First-principles data

According to DFT (PBE), the (010) facet of Ge2N2O in Cmc21, No. 36 (thickness t = 8.8 Å) has a mean distance to the nearest neighbour of 1.785 Å, a distance between the film's outermost nuclei of 7.368 Å and a shortest distance between two atoms of 1.731 Å. At the r2SCAN meta-GGA level, Sc4HfZrO10 in Amm2 shows a formation energy of -3.86 eV/atom. At the PBEsol+D3(BJ) level, the (11-20) facet of MgHg2STe2 in P3m1, No. 156 (thickness t = 6.7 Å) shows an electron affinity of 4.26 eV. At the DFT-LDA level, the (100) facet of Bi2O2Te in I4/mmm, No. 139 (thickness t = 3.9 Å) shows a calculated smallest direct gap of 1.374 eV. According to r2SCAN meta-GGA, the (11-20) facet of CuZnSTe in R3m, No. 160 (thickness t = 5.7 Å) has a surface energy of 0.51 J/m2. At the vdW-DF level, the (0001) facet of ilmenite-type LiNbO3 in R-3, No. 148 (thickness t = 13.9 Å) shows an ionization energy of 6.76 eV. At the DFT-LDA level, the (11-20) facet of ordered PbTe0.5S0.5 in R-3m, No. 166 (thickness t = 6.5 Å) shows a work function of 4.66 eV. At the r2SCAN meta-GGA level, Ga2AlPSb2 in P3m1, No. 156 shows a lattice constant a of 4.194 Å and a lattice constant c of 10.31 Å. According to DFT-LDA, the (110) surface of TiTaSi4 in F222 (4.1 Å film) (remark: doubtful: it includes the strain energy of another functional's geometry) has a surface energy of 2.38 J/m2. At the DFT (PBEsol) level, the (110) surface of CoFe in Pm-3m (7.9 Å film) shows a density of states within about 0.2 eV of the Fermi level of 0.701 states/eV per atom, a spin polarisation near the Fermi level of -56.50 % and a largest spin moment on one atom of 2.822 μB. At the PBE+D3(BJ) level, N_i× in trigonal Se in P3221, No. 154 (27-atom supercell) shows a largest shift of a host atom of 0.452 Å. At the PET-OMAD-S (machine-learned potential) level, Hf3ZrCN3 in R3m shows a volume of 11.7 Å³/atom. At the DFT (PBE) level, the (100) facet of rutile IrO2 (thickness t = 9.0 Å) (remark: doubtful: it includes the strain energy of another functional's geometry) shows a surface energy of 1.96 J/m2. At the r2SCAN meta-GGA level, the (010) surface of TaW2Ge2Si4 in Cm (9.2 Å film) shows a work function of 4.27 eV. At the DFT-LDA level, B1 HfC shows a density of states within about 0.2 eV of the Fermi level of 0.148 states/eV per atom. According to DFT (PBEsol), the (110) facet of AlScGaN3 in I4mm, No. 107 (thickness t = 8.6 Å) has a calculated band gap of 1.58 eV. According to rev-vdW-DF2, a two-dimensional (2D) nanosheet of orthorhombic Sb2Se3 in Pnma, No. 62 (thickness 1 layer) has a mean distance to the nearest neighbour of 2.726 Å, a height between the outermost atoms of 6.250 Å, a lattice constant a of 4.012 Å and a lattice constant b of 9.840 Å. According to r2SCAN meta-GGA, the (010) facet of Sr3P4 in Fdd2, No. 43 (thickness t = 4.3 Å) has an ionization energy of 3.29 eV. At the MACE-MPA-0 (machine-learned potential) level, a two-dimensional (2D) nanosheet of Sn3SeS5 shows a formation energy of -0.38 eV/atom. At the r2SCAN meta-GGA level, Ta2W4CN5 in Cm, No. 8 shows a formation energy of -0.54 eV/atom. According to DFT (PBEsol), ordered YSc0.5Al0.5N2 in Cm, No. 8 has a hole mass (harmonic mean over directions) of 0.633 m_e. At the DFT-LDA level, Ti_Al in AlSb in P3m1, No. 156 (on 1 of 18 sublattice sites) shows a calculated widest gap near the Fermi level of 0.544 eV and a calculated gap between filled and empty levels of 0.000 eV. In experiments on undoped AlSb (phase not stated), the band gap is 1.65 eV (77 K, indirect). At the PET-OMAD-S+D3(BJ) (machine-learned potential) level, Bi2Sb4Te9 in P-3m1, No. 164 shows a shear modulus (Hill average) of 20.08 GPa, a Young's modulus (Hill average) of 52.54 GPa, an elastic constant C11 of 72.33 GPa, an elastic constant C12 of 25.55 GPa, an elastic constant C13 of 38.84 GPa and an elastic constant C33 of 59.87 GPa. According to PET-MAD-S 1.6 (machine-learned potential), N substituting for C (site 2 of 2) in Si2CGe in R3m (1 in 8) has a substitution energy of 0.15 eV. At the HSE06 hybrid DFT level, the (11-20) facet of ordered Si0.5Ge0.25Sn0.25 in R3m, No. 160 (H-terminated 4.1 Å slab) shows a calculated band gap of 2.74 eV. At the PET-OMAD-S+D3(BJ) (machine-learned potential) level, Cd2AsPSe6 in R3, No. 146 shows a formation energy of -0.19 eV/atom. At the PET-OMat-S (machine-learned potential) level, the (001) facet of C54 TiSi2 in Fddd, No. 70 (thickness t = 6.4 Å) shows a surface energy of 1.73 J/m2. According to DFT (PBEsol), the (11-20) surface of InGaAsSb in R3m (4.3 Å film) has an electron affinity of 3.74 eV. At the PET-OMAD-S (machine-learned potential) level, the (11-20) facet of ordered Ga0.25Al0.75As in P-3m1, No. 164 (thickness t = 7.5 Å) shows a surface energy of 0.42 J/m2. According to DFT (PBEsol), the (010) surface of SrCa3O4 in C2/m (8.6 Å film) has a surface energy of 1.49 J/m2. At the DFT (PBEsol) level, Zn substituting for In (site 3 of 3) in In3Ga2AlN6 in P3m1 (1 in 9) shows a substitution energy of 0.86 eV. At the r2SCAN meta-GGA level, the (110) facet of MnFe2Ni3 in Pmmm, No. 47 (thickness t = 8.1 Å) (remark: doubtful: it includes the strain energy of another functional's geometry) shows a surface energy of 1.97 J/m2.